[HISS] bixbyite In2O3 (Ia-3), substitutional Ir impurity at the In site, on the In site with 6 O neighbours at a mean 2.18 Å, net spin 2 μB at charge +2 and 1 μB at charge +1 (remark: such values missed their lab check): relaxation energy in charge state +2, from the equilibrium geometry of charge state +1 = 0.84 eV, Huang–Rhys S of the final charge state +2 after a vertical transition at the geometry of charge state +1 = 18, effective phonon energy at charge +2, +2/+1 configuration coordinate = 42 meV, relaxation energy in charge state +1, from the equilibrium geometry of charge state +2 = 0.93 eV, Huang–Rhys S of the final charge state +1 after a vertical transition at the geometry of charge state +2 = 20, effective phonon energy at charge +1, +2/+1 configuration coordinate = 43 meV
[DD-r2SCAN] ZnO, substitutional Co impurity at the Zn site, net spin 4 μB at charge +1 and 3 μB at charge 0 (remark: such values missed their lab check): relaxation energy in charge state +1, from the equilibrium geometry of charge state 0 = 0.93 eV, Huang–Rhys S of the final charge state +1 after a vertical transition at the geometry of charge state 0 = 15, effective phonon energy at charge +1, +1/0 configuration coordinate = 61 meV, relaxation energy in charge state 0, from the equilibrium geometry of charge state +1 = 0.95 eV, Huang–Rhys S of the final charge state 0 after a vertical transition at the geometry of charge state +1 = 16, effective phonon energy at charge 0, +1/0 configuration coordinate = 57 meV
[HISS] α-quartz SiO2 (P3_221), defect pair of a substitutional As impurity at the Si site and a substitutional C impurity at the O site, net spin 0 μB at charge +1 and 1 μB at charge 0 (remark: it has rearranged away from the named sites; the same atoms are lower as another defect; such values missed their lab check): relaxation energy in charge state +1, from the equilibrium geometry of charge state 0 = 1.49 eV, Huang–Rhys S of the final charge state +1 after a vertical transition at the geometry of charge state 0 = 34, effective phonon energy at charge +1, +1/0 configuration coordinate = 37 meV, relaxation energy in charge state 0, from the equilibrium geometry of charge state +1 = 1.53 eV, Huang–Rhys S of the final charge state 0 after a vertical transition at the geometry of charge state +1 = 32, effective phonon energy at charge 0, +1/0 configuration coordinate = 40 meV
[r²SCAN] hexagonal La2O3, substitutional N impurity at the O site, net spin 0 μB at charge +5 and 1 μB at charge +4 (remark: an unsure charge correction; such values missed their lab check): relaxation energy in charge state +5, from the equilibrium geometry of charge state +4 = 1.05 eV, Huang–Rhys S of the final charge state +5 after a vertical transition at the geometry of charge state +4 = 33, effective phonon energy at charge +5, +5/+4 configuration coordinate = 26 meV, relaxation energy in charge state +4, from the equilibrium geometry of charge state +5 = 1.32 eV, Huang–Rhys S of the final charge state +4 after a vertical transition at the geometry of charge state +5 = 43, effective phonon energy at charge +4, +5/+4 configuration coordinate = 26 meV
[HISS] beta-Si3N4 (P63/m), interstitial O next to interstitial O, net spin 0 μB at charge 0 and 1 μB at charge -1, in a metastable form at charge -1 (remark: a lower electronic state was found; such values missed their lab check): relaxation energy in charge state 0, from the equilibrium geometry of charge state -1 = 1.46 eV, Huang–Rhys S of the final charge state 0 after a vertical transition at the geometry of charge state -1 = 31, effective phonon energy at charge 0, 0/-1 configuration coordinate = 43 meV, relaxation energy in charge state -1, from the equilibrium geometry of charge state 0 = 1.45 eV, Huang–Rhys S of the final charge state -1 after a vertical transition at the geometry of charge state 0 = 29, effective phonon energy at charge -1, 0/-1 configuration coordinate = 46 meV
[r²SCAN] AlN, substitutional P impurity at the N site, net spin 0 μB at charge +4 and 1 μB at charge +3 (remark: it has rearranged away from the named sites; the same atoms are lower as another defect; an unsure charge correction; one charge would lose its carrier to a band; from an extrapolated curve; such values missed their lab check): relaxation energy in charge state +4, from the equilibrium geometry of charge state +3 = 0.91 eV
[HISS] HfZrO4 (Pc), Fe on Hf's site, net spin 4 μB at charge +2 and 5 μB at charge +1, in a metastable form at charge +2 (remark: the same atoms are lower as another defect; may be a broken-symmetry spin state; the spin is unsure; such values missed their lab check): relaxation energy in charge state +2, from the equilibrium geometry of charge state +1 = 1.29 eV, Huang–Rhys S of the final charge state +2 after a vertical transition at the geometry of charge state +1 = 40, effective phonon energy at charge +2, +2/+1 configuration coordinate = 28 meV, relaxation energy in charge state +1, from the equilibrium geometry of charge state +2 = 1.42 eV, Huang–Rhys S of the final charge state +1 after a vertical transition at the geometry of charge state +2 = 42, effective phonon energy at charge +1, +2/+1 configuration coordinate = 30 meV
[HISS] MgO, substitutional Cr impurity at the Mg site, net spin 3 μB at charge +1 and 4 μB at charge 0 (remark: such values missed their lab check): relaxation energy in charge state +1, from the equilibrium geometry of charge state 0 = 1.75 eV, Huang–Rhys S of the final charge state +1 after a vertical transition at the geometry of charge state 0 = 24, effective phonon energy at charge +1, +1/0 configuration coordinate = 68 meV, relaxation energy in charge state 0, from the equilibrium geometry of charge state +1 = 1.88 eV, Huang–Rhys S of the final charge state 0 after a vertical transition at the geometry of charge state +1 = 26, effective phonon energy at charge 0, +1/0 configuration coordinate = 67 meV
[HSE] cubic C (Fd-3m), Mn on a lattice site, net spin 1 μB at charge 0 and 0 μB at charge -1 (remark: such values missed their lab check): relaxation energy in charge state 0, from the equilibrium geometry of charge state -1 = 0.03 eV, Huang–Rhys S of the final charge state 0 after a vertical transition at the geometry of charge state -1 = 0.31, effective phonon energy at charge 0, 0/-1 configuration coordinate = 95 meV, relaxation energy in charge state -1, from the equilibrium geometry of charge state 0 = 0.03 eV, Huang–Rhys S of the final charge state -1 after a vertical transition at the geometry of charge state 0 = 0.32, effective phonon energy at charge -1, 0/-1 configuration coordinate = 97 meV
[HISS] corundum (Al2O3), defect pair of a substitutional Zn impurity at the Al site and interstitial H, net spin 1 μB at charge -1 and 0 μB at charge -2 (remark: one charge is never the lowest (negative U); the pair isn't bound at some charges; such values missed their lab check): relaxation energy in charge state -1, from the equilibrium geometry of charge state -2 = 2.21 eV, Huang–Rhys S of the final charge state -1 after a vertical transition at the geometry of charge state -2 = 44, effective phonon energy at charge -1, -1/-2 configuration coordinate = 45 meV, relaxation energy in charge state -2, from the equilibrium geometry of charge state -1 = 2.30 eV, Huang–Rhys S of the final charge state -2 after a vertical transition at the geometry of charge state -1 = 41, effective phonon energy at charge -2, -1/-2 configuration coordinate = 51 meV
[HSE] rutile SnO2, O monovacancy, net spin 1 μB at charge +1 and 0 μB at charge 0 (remark: such values missed their lab check): relaxation energy in charge state +1, from the equilibrium geometry of charge state 0 = 0.94 eV, Huang–Rhys S of the final charge state +1 after a vertical transition at the geometry of charge state 0 = 38, effective phonon energy at charge +1, +1/0 configuration coordinate = 19 meV, effective phonon energy at charge 0, +1/0 configuration coordinate = 20 meV, full width at half maximum of the emission band at 0 K for hole capture at charge 0 = 0.46 eV
[DD-r2SCAN] rutile TiO2 (P4_2/mnm), substitutional vanadium impurity at the Ti site, net spin 1 μB at charge 0 and 2 μB at charge -1 (remark: depends on the cell's size; such values missed their lab check): relaxation energy in charge state 0, from the equilibrium geometry of charge state -1 = 0.98 eV, Huang–Rhys S of the final charge state 0 after a vertical transition at the geometry of charge state -1 = 27, effective phonon energy at charge 0, 0/-1 configuration coordinate = 30 meV, relaxation energy in charge state -1, from the equilibrium geometry of charge state 0 = 1.13 eV, Huang–Rhys S of the final charge state -1 after a vertical transition at the geometry of charge state 0 = 36, effective phonon energy at charge -1, 0/-1 configuration coordinate = 26 meV
[r²SCAN] 4H-SiC (P63mc), B on C's site next to Mg on Si's site, on the quasi-cubic site of C and the quasi-cubic site of Si, net spin 1 μB at charge -2 and 0 μB at charge -3 (remark: the pair isn't bound at some charges; one charge would lose its carrier to a band; such values missed their lab check): relaxation energy in charge state -2, from the equilibrium geometry of charge state -3 = 0.34 eV, Huang–Rhys S of the final charge state -2 after a vertical transition at the geometry of charge state -3 = 4.5, effective phonon energy at charge -2, -2/-3 configuration coordinate = 67 meV, relaxation energy in charge state -3, from the equilibrium geometry of charge state -2 = 0.33 eV, Huang–Rhys S of the final charge state -3 after a vertical transition at the geometry of charge state -2 = 4.3, effective phonon energy at charge -3, -2/-3 configuration coordinate = 67 meV
[r2SCAN with HSE06 band edges] cubic ordered Ga0.875Al0.125As (F-43m), substitutional Ir impurity at the Al site, an ordered alloy (remark: a lower state may be missing; unreliable, as a larger cell changes the relaxation energy greatly): lattice relaxation energy for electron capture by the +1 charge state = 0.19 eV, average phonon energy ⟨ħω⟩ for electron trapping at a defect of charge +1 = 21 meV
[HSE] 2H-WS2, substitutional Ti impurity at the W site, net spin 1 μB at charge -1 and 0 μB at charge -2 (remark: an unsure charge correction; such values missed their lab check): relaxation energy in charge state -1, from the equilibrium geometry of charge state -2 = 0.02 eV, Huang–Rhys S of the final charge state -1 after a vertical transition at the geometry of charge state -2 = 0.92, effective phonon energy at charge -1, -1/-2 configuration coordinate = 22 meV, relaxation energy in charge state -2, from the equilibrium geometry of charge state -1 = 0.02 eV, Huang–Rhys S of the final charge state -2 after a vertical transition at the geometry of charge state -1 = 0.94, effective phonon energy at charge -2, -1/-2 configuration coordinate = 23 meV
[HSE] monoclinic ZrO2 (P2_1/c), substitutional C impurity at the O site, on the O site with 3 Zr neighbours at a mean 2.09 Å, net spin 2 μB at charge +2 and 1 μB at charge +1, in a metastable form at charge +2 (remark: one charge is never the lowest (negative U); such values missed their lab check): relaxation energy in charge state +2, from the equilibrium geometry of charge state +1 = 1.01 eV, Huang–Rhys S of the final charge state +2 after a vertical transition at the geometry of charge state +1 = 24, effective phonon energy at charge +2, +2/+1 configuration coordinate = 36 meV, relaxation energy in charge state +1, from the equilibrium geometry of charge state +2 = 0.97 eV, Huang–Rhys S of the final charge state +1 after a vertical transition at the geometry of charge state +2 = 22, effective phonon energy at charge +1, +2/+1 configuration coordinate = 37 meV
[r2SCAN with HSE06 band edges] cubic BAs, interstitial C (remark: a lower state may be missing; unreliable, as a larger cell changes the relaxation energy greatly): lattice relaxation energy for electron capture by the +1 charge state = 0.73 eV
[r²SCAN] monoclinic HfO2, defect pair of a substitutional W impurity at the Hf site and an O monovacancy, on the O site with 4 Hf neighbours at a mean 2.20 Å, net spin 2 μB at charge 0 and 3 μB at charge -1, in a metastable form at charge -1 (remark: such values missed their lab check): relaxation energy in charge state 0, from the equilibrium geometry of charge state -1 = 0.77 eV, Huang–Rhys S of the final charge state 0 after a vertical transition at the geometry of charge state -1 = 23, effective phonon energy at charge 0, 0/-1 configuration coordinate = 25 meV, effective phonon energy at charge -1, 0/-1 configuration coordinate = 24 meV
[r²SCAN] Si, defect pair of Bi on a lattice site and Bi on a lattice site, net spin 1 μB at charge +1 and 0 μB at charge 0 (remark: one charge is never the lowest (negative U); it has rearranged away from the named sites; the pair isn't bound at some charges; from an extrapolated curve; such values missed their lab check): relaxation energy in charge state 0, from the equilibrium geometry of charge state +1 = 0.14 eV
[HSE] zinc-blende Si0.5Ge0.5 (F-43m), defect pair of a substitutional P impurity at the Si site and a Si monovacancy, an ordered alloy, net spin 0 μB at charge +1 and 1 μB at charge 0 (remark: the same atoms are lower as another defect; the spin is unsure; such values missed their lab check): relaxation energy in charge state +1, from the equilibrium geometry of charge state 0 = 0.10 eV, Huang–Rhys S of the final charge state +1 after a vertical transition at the geometry of charge state 0 = 8.4, effective phonon energy at charge +1, +1/0 configuration coordinate = 12 meV, relaxation energy in charge state 0, from the equilibrium geometry of charge state +1 = 0.11 eV, Huang–Rhys S of the final charge state 0 after a vertical transition at the geometry of charge state +1 = 9.4, effective phonon energy at charge 0, +1/0 configuration coordinate = 12 meV
[r²SCAN] zinc-blende CdTe (F-43m), F on Te's site, net spin 1 μB at charge 0 and 0 μB at charge -1 (remark: one charge is never the lowest (negative U); it has rearranged away from the named sites; such values missed their lab check): relaxation energy in charge state 0, from the equilibrium geometry of charge state -1 = 0.44 eV, relaxation energy in charge state -1, from the equilibrium geometry of charge state 0 = 0.61 eV
[HSE] Ge, defect pair of As on a lattice site and Bi on a lattice site, net spin 1 μB at charge +1 and 0 μB at charge 0 (remark: one charge is never the lowest (negative U); it has rearranged away from the named sites; from an extrapolated curve; such values missed their lab check): relaxation energy in charge state +1, from the equilibrium geometry of charge state 0 = 0.59 eV, relaxation energy in charge state 0, from the equilibrium geometry of charge state +1 = 0.68 eV
[HISS] quartz-type GeO2, Ge monovacancy, net spin 0 μB at charge 0 and 1 μB at charge -1, in a metastable form at charge -1 (remark: one charge is never the lowest (negative U); from an extrapolated curve; such values missed their lab check): relaxation energy in charge state -1, from the equilibrium geometry of charge state 0 = 1.87 eV, Huang–Rhys S of the final charge state -1 after a vertical transition at the geometry of charge state 0 = 90
[HSE] wurtzite GaN (P63mc), O on N's site next to interstitial H, net spin 0 μB at charge +2 and 1 μB at charge +1, in a metastable form at charge +2 (remark: one charge is never the lowest (negative U); the pair isn't bound at some charges; such values missed their lab check): relaxation energy in charge state +2, from the equilibrium geometry of charge state +1 = 1.13 eV, Huang–Rhys S of the final charge state +2 after a vertical transition at the geometry of charge state +1 = 41, effective phonon energy at charge +2, +2/+1 configuration coordinate = 25 meV, effective phonon energy at charge +1, +2/+1 configuration coordinate = 25 meV, full width at half maximum of the emission band at 0 K for hole capture at charge +1 = 0.44 eV